Simulation summary

alpha-MoB2(10-10) in No. 191, outermost layer a half layer of Mo, subsurface B; r²SCAN; surface energy: 1.89 J/m²
CaSnCl4 in C2/m; r²SCAN+rVV10; ionisation energy of the monolayer: 6.91 eV; electron affinity EEA of the free-standing monolayer: 3.48 eV; monolayer thickness t (top to bottom atomic plane): 2.95 Å; lattice strain on going from bulk to free-standing monolayer: -0.3 %; basal spacing of the crystal: 5.72 Å; nearest atom-pair distance across the interlayer gap: 3.65 Å
monoclinic BaIn2O4 in No. 14, point defect Ba_i; r²SCAN with HSE06 band edges (remark: further charges may be stable); number of singly occupied orbitals in the +2 charge state: 0.00; number of singly occupied orbitals in the +1 charge state: 1
Ba3Nb2O2(PO4)4 in P-1, C on O's site, site 2i at 0.05 0.19 0.22, in the growth that favours it most; r²SCAN with HSE06 band edges (remark: further charges may be stable); defect formation energy E^f for a mid-gap Fermi level: 3.49 eV
YRu2Si2 in I4/mmm, (101) surface, ending in Si over Ru; r²SCAN; surface energy: 2.33 J/m²
tetragonal SnO, K_Sn–H_i center; HSE (remark: shallow levels aren't counted); only stable charge state: 0 e
monoclinic Y4Al2O9(110) in No. 14, outermost layer O (out of 3 O), subsurface Y, 2 O (out of 3 O) and O, from the bulk band edges; r²SCAN; CBM depth below vacuum: 1.08 eV
Ga2SbSe4 in P4/nnc, interstitial H; DD-RSH-CAM; (0/+1) level relative to the valence band maximum: 1.45 eV; (0/+1) level's depth below the conduction band minimum: 1.25 eV; (−1/0) level relative to the valence band maximum: 1.91 eV; (−1/0) level's depth below the conduction band minimum: 0.80 eV
tetragonal La5Ru2Sn(110) in No. 140, outermost layer 2 La, subsurface La2Sn2; r²SCAN; E_vac − EF: 2.84 eV
monoclinic ordered Mg0.75Zn0.25O in No. 8, point defect Al_Zn, at the chemical potential limit most favorable to the defect; r²SCAN with HSE06 band edges; defect formation energy E^f for a mid-gap Fermi level: -0.72 eV
orthorhombic Ba2In5P5(001) in No. 62, outermost layer InP, subsurface In and P, from the bulk band edges; HSE; E_vac − E_VBM: 4.35 eV
α-Al2O3 in R-3c, C on O's site next to Si on Al's site; r²SCAN (remark: C_O–Si_Al(+5) has rearranged away from the named sites; C_O–Si_Al(+5) may not be converged; the host may rearrange around C_O–Si_Al(+5)); metastable (+4/+5) level relative to the valence band maximum: 0.51 eV
orthorhombic-I HfO2 in Pbca, (121) surface, ending in O over 4 O, from the bulk band edges; r²SCAN; E_vac − E_VBM: 7.54 eV
monoclinic SnTe2S6 in No. 12; r²SCAN+rVV10; electron affinity EEA of the free-standing monolayer: 5.02 eV; monolayer thickness t (top to bottom atomic plane): 3.12 Å; basal spacing of the crystal: 5.90 Å; nearest atom-pair distance across the interlayer gap: 3.57 Å
trigonal LaSiBO5(10-10) in No. 144, outermost layer O, subsurface O, LaSi (out of LaSiO) and O, from the bulk band edges; HSE; E_vac − E_VBM: 8.29 eV
tetragonal Ag2GaAlS4 in No. 82, point defect Si_Al; r²SCAN with HSE06 band edges; number of singly occupied orbitals in the +1 charge state: 0.00; number of singly occupied orbitals in the 0 charge state: 1; number of singly occupied orbitals in the -1 charge state: 0.00
Bi2W2O9 in Pbcn, interstitial H, in the growth that favours it most; r²SCAN with HSE06 band edges; defect formation energy E^f for a mid-gap Fermi level: -0.12 eV
tetragonal ZrS(101) in No. 109, outermost layer a half layer of S, subsurface Zr, from the bulk band edges; HSE; CBM depth below vacuum: 3.37 eV
β-Li3TiF6(010), outermost layer 3 Li, subsurface Li6F12; r²SCAN+U; surface energy: 0.50 J/m²
Cs3Pr2PmS6 in C2/m, S vacancy, site 4i at 0.23 0 0.69; DD-RSH-CAM (remark: further charges may be stable; 4f levels left out); (+1/+2) level relative to the valence band maximum: 2.73 eV; (+1/+2) level's depth below the conduction band minimum: 0.97 eV
hexagonal MnSe(10-10) in No. 186, outermost layer MnSe, subsurface MnSe; r²SCAN; surface energy: 0.45 J/m²
orthorhombic BaCrF5(001) in No. 19, outermost layer 2 F, subsurface BaF, from the bulk band edges; HSE; E_vac − E_VBM: 7.24 eV
wurtz-stannite Cu2CdSiS4, point defect Cu_Cd, at the chemical potential limit most favorable to the defect; r²SCAN with HSE06 band edges; defect formation energy E^f for a mid-gap Fermi level: -0.09 eV
alpha-PbO in No. 129, vanadium at the lead position, at the chemical potential limit most favorable to the defect; r²SCAN+rVV10 with HSE06 band edges (remark: further charges may be stable); defect formation energy E^f for a mid-gap Fermi level: 2.08 eV
2H-WSe2, Cl_Se–N_Se center; HSE; total magnetic moment in charge state 0: 0 μB
orthorhombic Ag2SnSe2S in No. 36, point defect N_Se; DD-RSH-CAM; (−1/0) level relative to the valence band maximum: 0.67 eV; (−1/0) level's depth below the conduction band minimum: 0.40 eV
YBiSe3 in P21/m, interstitial Se; HSE (remark: further charges may be stable); (−2/0) level relative to the valence band maximum: 1.45 eV; (−2/0) level's depth below the conduction band minimum: 0.47 eV
rhombohedral RbTmO2 in No. 166, point defect V_Rb; r²SCAN with HSE06 band edges (remark: further charges may be stable; 4f levels left out); (−1/0) level relative to the valence band maximum: 0.87 eV; (−1/0) level's depth below the conduction band minimum: 4.29 eV
BiCuPtS3 in P212121, N on S's site, site 4a at 0.24 0.13 0.91, in the growth that favours it most; r²SCAN with HSE06 band edges; defect formation energy E^f for a mid-gap Fermi level: 2.98 eV
monoclinic AgMgNiF6(010) in No. 15, outermost layer Mg, subsurface 2 F and NiF2; r²SCAN+U; calculated forbidden gap width at the crystal surface: 0.52 eV
Sr3CaHf4O12 in Pm, Fe on Hf's site, site 2c at 0.49 0.25 0.97; r²SCAN with HSE06 band edges; zero-phonon line for electron capture in charge state 0: 4.02 eV; relaxation energy for electron capture in charge state 0: 1.20 eV; ⟨ħω⟩ (e⁻ capture, initial q = 0): 75 meV; Huang–Rhys factor (lower bound) for electron capture in the 0 charge state: 16.1; classical ΔEb for nonradiative electron capture at charge 0: 1.65 eV; PL peak position for radiative electron capture by the 0 charge state: 2.82 eV
orthorhombic FeAl3Si2(001) in No. 60, outermost layer Al, subsurface Al and Si; r²SCAN; E_vac − EF: 4.65 eV